Calculated properties

When C on O's site next to In on Hf's site in monoclinic HfO2 (space group P21/c) (charge 0, spin 1/2, on the O site with 3 Hf at a mean 2.08 Å, about C1 symmetry, nucleus: Hf with 7 O at 2.04 to 2.26 Å, 3.02 Å from the atom with the most spin) is calculated with DD-PBE0 on HSE06 geometries, the atomic spin population (Voronoi partitioning) is 0.011 electrons.
When Mo on Al's site in wurtzite AlN (space group P63mc) (charge -1, spin 2, about C1 symmetry, nucleus: Al with 4 N at 1.86 to 1.91 Å, 3.17 Å from the atom with the most spin) is calculated with PBEsol on HSE06 geometries, the atomic spin population (Voronoi partitioning) is 0.024 electrons.
We ran DD-PBE0 on HSE06 geometries on a complex of N replacing O and Li at an interstitial site (N_{O}–Li_{i}) in low quartz (silica) (charge +1, spin 1/2, about C1 symmetry, nucleus: Si with 3 O at 1.60 to 1.61 Å and 1 N at 1.73 Å, 1.73 Å from the atom with the most spin) and found that its atomic spin population (Voronoi partitioning) is 0.003 electrons.
We ran DD-PBE0 on HSE06 geometries on Ni replacing Hf (NiHf) in hafnon (hafnium silicate) (charge 0, spin 1, about C1 symmetry, nucleus: Ni with 6 O at 2.02 to 2.21 Å, part of the defect and with the most spin) and found that its atomic spin population (Voronoi partitioning) is 1.789 electrons.
When a complex of La replacing Hf and La replacing Zr (LaHf–LaZr) in HZO (space group Pc) (polar orthorhombic phase, Hf and Zr in alternate (001) planes, charge -1, spin 1/2, about C1 symmetry, nucleus: Hf with 7 O at 2.11 to 2.15 Å, 2.14 Å from the atom with the most spin) is calculated with r2SCAN on HSE06 geometries (remark: this charge is never the stable one; the defect's images may have set the spin's place), the atomic spin population (Voronoi partitioning) is -0.008 electrons.
When a complex of Si replacing La and an O vacancy defect (SiLa–VO) in A-type lanthana (charge +2, spin 1/2, on the O site with 6 La at a mean 2.73 Å, about Cs symmetry, nucleus: La with 6 O at 2.32 to 2.70 Å, 4.14 Å from the atom with the most spin, mean of 2 alike) is calculated with DD-PBE0 on HSE06 geometries, the atomic spin population (Voronoi partitioning) is 0.099 electrons.
When a complex of Be replacing Ga and a Ga vacancy defect (BeGa–VGa) in wurtzite gallium nitride (charge -2, spin 1, about C1 symmetry, nucleus: Ga with 4 N at 1.92 to 1.97 Å, 1.92 Å from the atom with the most spin) is calculated with r2SCAN on HSE06 geometries, the atomic spin population (Voronoi partitioning) is -0.006 electrons.
When Sc on Zr's site next to a vacancy of O in monoclinic ZrO2 (space group P21/c) (charge +2, spin 1/2, on the O site with 3 Zr at a mean 2.09 Å, about C1 symmetry, nucleus: Sc with 6 O at 2.04 to 2.17 Å, part of the defect, 2.17 Å from the atom with the most spin) is calculated with r2SCAN on HSE06 geometries, the atomic spin population (Voronoi partitioning) is -0.011 electrons.
We ran DD-PBE0 on HSE06 geometries on a complex of P replacing Si and Sc replacing Si (PSi–ScSi) in 4H-silicon carbide (space group P6_3mc) (4H polytype, charge +1, spin 1/2, on the quasi-cubic site of Si and the quasi-cubic site of Si, about C1 symmetry, nucleus: Sc with 5 C at 2.09 to 2.93 Å, part of the defect, 2.15 Å from the atom with the most spin) and found that its atomic spin population (Voronoi partitioning) is 0.103 electrons.
When a complex of Ga replacing Al and Zr replacing Al (GaAl–ZrAl) in alpha-aluminum oxide (space group R-3c) (charge 0, spin 1/2, about C1 symmetry, nucleus: Zr with 6 O at 2.00 to 2.19 Å, part of the defect and with the most spin) is calculated with DD-PBE0 on HSE06 geometries (remark: this charge is never the stable one), the atomic spin population (Voronoi partitioning) is 0.707 electrons.
We ran r2SCAN on HSE06 geometries on Pt replacing Si (PtSi) in zinc-blende SiGe (an ordered alloy, charge +1, spin 1/2, about C3v symmetry, nucleus: Si with 4 Ge at 2.40 Å, 7.8 Å from the atom with the most spin, mean of 3 alike) (remark: sensitive to the k-mesh) and found that its atomic spin population (Voronoi partitioning) is 0.013 electrons.
We ran DD-PBE0 on HSE06 geometries on a complex of In on a lattice site and Pt on a lattice site (InSi–PtSi) in diamond cubic silicon (charge 0, spin 1/2, about Cs symmetry, nucleus: Si with 4 Si at 2.35 to 2.36 Å, 3.76 Å from the atom with the most spin, mean of 2 alike) and found that its atomic spin population (Voronoi partitioning) is 0.026 electrons.
When Ni on B's site in BN (space group F-43m) (charge +1, spin 1, about Cs symmetry, nucleus: Ni with 4 N at 1.77 Å, part of the defect and with the most spin) is calculated with PBEsol on HSE06 geometries, the atomic spin population (Voronoi partitioning) is 1.027 electrons.
When S on As's site next to interstitial H in zinc-blende GaAs (space group F-43m) (charge +1, spin 1/2, about C3v symmetry, nucleus: Ga with 4 As at 2.44 to 2.45 Å, 6.78 Å from the atom with the most spin, mean of 3 alike) is calculated with DD-PBE0 on HSE06 geometries (remark: this charge is never the stable one), the atomic spin population (Voronoi partitioning) is 0.015 electrons.
When Ge replacing P (GeP) in zinc-blende gallium phosphide (space group F-43m) (charge 0, spin 1/2, about C1 symmetry, nucleus: Ga with 3 P at 2.34 to 2.36 Å and 1 Ge at 2.52 Å, 2.52 Å from the atom with the most spin) is calculated with HSE06 (remark: sensitive to the k-mesh), the atomic spin population (Voronoi partitioning) is 0.137 electrons, the local s-channel spin population (PAW-sphere projection) is 0.007 electrons, the p contribution to the site's PAW-sphere spin magnetisation is 0.113 electrons and the d-orbital spin population in the atom's PAW sphere is 0.017 electrons.
We ran r2SCAN on HSE06 geometries on Si on C's site next to a vacancy of C in C (space group Fd-3m) (charge 0, spin 1, about D3d symmetry, nucleus: C with 4 C at 1.52 to 1.55 Å, 1.52 Å from the atom with the most spin, mean of 12 alike) and found that its atomic spin population (Voronoi partitioning) is 0.010 electrons.
When a complex of N replacing O and H at an interstitial site (N_{O}–H_{i}) in C-type yttria (charge -1, spin 1/2, about C1 symmetry, nucleus: Y with 6 O at 2.24 to 2.39 Å, 3.75 Å from the atom with the most spin) is calculated with PBEsol on HSE06 geometries (remark: this charge is never the stable one), the atomic spin population (Voronoi partitioning) is 0.132 electrons.
When a complex of N replacing O and N replacing O (NO–NO) in rutile tin dioxide (charge -1, spin 1/2, about Cs symmetry, nucleus: Sn with 6 O at 2.04 to 2.07 Å, 4.7 Å from the atom with the most spin) is calculated with HSE06, the atomic spin population (Voronoi partitioning) is -0.001 electrons.
We ran r2SCAN on HSE06 geometries on Cd replacing Si (CdSi) in β-silicon nitride (space group P6_3/m) (charge 0, spin 1, about Cs symmetry, nucleus: Cd with 4 N at 2.03 to 2.13 Å, part of the defect, 2.1 Å from the atom with the most spin) and found that its atomic spin population (Voronoi partitioning) is 0.041 electrons.
We ran HSE06 on a complex of Sn replacing In and Zn replacing In (SnIn–ZnIn) in bixbyite indium(III) oxide (charge +1, spin 1/2, on the In site with 6 O at a mean 2.19 Å and the In site with 6 O at a mean 2.19 Å, about C1 symmetry, nucleus: Sn with 6 O at 2.06 to 2.14 Å, part of the defect, 5.67 Å from the atom with the most spin) (remark: a lower, rearranged state exists) and found that its atomic spin population (Voronoi partitioning) is 0.000 electrons.
When a complex of C replacing N and C replacing N (CN–CN) in orthorhombic disilicon dinitride oxide (space group Cmc2_1) (charge 0, spin 1, about C1 symmetry, nucleus: Si with 1 O at 1.62 Å, 2 N at 1.72 to 1.73 Å and 1 C at 1.80 Å, 4.15 Å from the atom with the most spin) is calculated with DD-PBE0 on HSE06 geometries, the atomic spin population (Voronoi partitioning) is 0.015 electrons.